At the r2SCAN+rVV10 level, the (021) facet of MoNiBi4 (P21212) shows a work function of 4.4 eV.
At the r2SCAN level, the (110) surface of Be2WMoN4 (Pmn21) shows a work function of 4.0 eV.